At the r2SCAN + SOC level, Tl2UO2S2 [C2/m, monoclinic] shows a spin-splitting energy ΔE (VB) of 0.00 meV, a k-linear spin-splitting coefficient of the valence band of 0.00 eV Å, a spin-orbit-induced spin splitting in the conduction band of 0.00 meV and a spin-splitting parameter α of the conduction band of 0.00 eV Å. According to r2SCAN+rVV10, Rb3Ac3PuS8 [R-3m, rhombohedral] has a formation energy per atom of -2.08 eV per atom. At the r2SCAN meta-GGA level, HfTaMn4 [P-3m1] shows a magnetization M of 0.00 Bohr magnetons per atom. At the r2SCAN meta-GGA level, La3Au4Ge4 [Immm, orthorhombic] shows a mean atoms-in-molecules (AIM) basin volume for La of 22.6 Å^3, a mean atoms-in-molecules (AIM) basin volume for Au of 24.8 Å^3 and a mean atoms-in-molecules (AIM) basin volume for Ge of 20.6 Å^3. At the r2SCAN meta-GGA level, Zr6RhGa2 [P-62m] shows a mean Bader charge on zirconium atoms of 0.92 e, a mean Bader charge on rhodium atoms of -2.25 e and a mean Bader charge on gallium atoms of -1.65 e. According to r2SCAN meta-GGA, V8Mn [I4/mmm, tetragonal] has a formation energy per atom of -0.04 eV per atom. According to r2SCAN+rVV10, SnAs2Se4 [R-3m, rhombohedral] has a K/μ of 1.66, a longitudinal speed of sound of 3.62 km s⁻¹, a transverse wave speed cT of 2.09 km s⁻¹, a mean sound velocity vm of 2.32 km s⁻¹, a θD of 240 K and a minimal lattice thermal conductivity (k_min) of 0.52 W/mK. According to r2SCAN meta-GGA, Y2Ni2Ga [Immm] has a real dielectric function ε1(633 nm) of -0.46 and an absorptive part ε2 of the complex permittivity for 633 nm light of 18. According to r2SCAN+U, Ac2FeRhO6 [P21/c, monoclinic] has a maximum integrated spin magnetization within an atomic sphere of 3.91 μB and an E(best non-AM order) − E(best AM order) of -29 meV per magnetic atom. According to r2SCAN meta-GGA, Li2Sn(OH)6·2H2O [P21/c, monoclinic] has an effective hole mass along a direction tilted 15° from the normal to the b–c plane of 14 m0, a hole effective mass along the b axis of 15 m0 and an effective mass of holes at 15° to the c-axis of 16 m0. According to r2SCAN shifted to the HSE06 gap, SrCmAtO6 [P-31c, trigonal] has a computed absorption threshold measured from the band-gap energy of 0.23 eV, an optical absorption edge at 10 μm⁻¹ (direct transitions only) of 2.68 eV, a 589 nm absorption coefficient due to k-conserving transitions of 0.93 per μm and a photovoltaic efficiency limit of a 0.5 μm film from direct optical transitions of 17.8 %. At the r2SCAN+rVV10 level, AcI2Cl [Cmcm, orthorhombic] shows a distance to the convex hull of 41 meV/atom, an atomization energy per atom of 4.19 eV per atom, a density of 5.51 g/cc and a formation energy with SOC of -2.160 eV per atom. At the r2SCAN+rVV10 level, MnTeS4 [P2/m] shows a plasma frequency ωp of 0.37 eV, a root-mean-square Fermi velocity of 1.81 ×10⁵ m/s, a ρλ of 768 ×10⁻¹⁶ Ω m², a minimum unscreened plasma frequency of 0.19 eV, a largest principal plasma frequency of 0.50 eV and an electrical resistivity times electron mean free path (ρ·λ) for transport along the best axis of 484 ×10⁻¹⁶ Ω m². According to r2SCAN+rVV10, K4Y3ThS8 [R-3m, rhombohedral] has a plasma frequency ωp of 1.99 eV, a root-mean-square Fermi velocity of 3.64 ×10⁵ m/s, a ρλ of 45.7 ×10⁻¹⁶ Ω m², a minimum unscreened plasma frequency of 1.71 eV, a largest principal plasma frequency of 2.12 eV and an electrical resistivity times electron mean free path (ρ·λ) for transport along the best axis of 41.7 ×10⁻¹⁶ Ω m². At the r2SCAN+U level, Ca(VO)2(PO4)2·4H2O [P1, triclinic] shows a single-crystal elastic constant C45 of -0.2 GPa, a single-crystal elastic constant C46 of 2.9 GPa and a single-crystal elastic constant C56 of 1.4 GPa. According to r2SCAN meta-GGA, ZrCoCuSi2 [I-4m2, tetragonal] has a ρλ product along the least favorable axis of 40.6 ×10⁻¹⁶ Ω m².